First-principles data

tetragonal In2GeTe [I-42d, No. 122] by HSE => calculated least direct gap 0.50 eV
tetragonal Pt2SeS [P-4m2, No. 115] by the study of doping limits (r²SCAN+rVV10, against HSE06's band edges) => n-type doping limit below the conduction-band bottom -0.22 eV, p-type doping limit above the valence-band top -0.50 eV